Computed values

With SevenNet-0 (machine-learned potential), we obtain for layered lithium nickel dioxide in R-3m (+3.6% biaxial strain in the (0001) plane, other dimensions held) an E_strain of 19.37 meV per atom and a mean in-plane stress (negative in compression) of 9.622 GPa.

Calculations on Hf1 O8 Ti3 in C222 (+1.5% biaxial strain in the (100) plane) with CHGNet 0.3.0 (machine-learned potential) yield an E_strain of 2.733 meV per atom and a mean in-plane stress (negative in compression) of 2.420 GPa.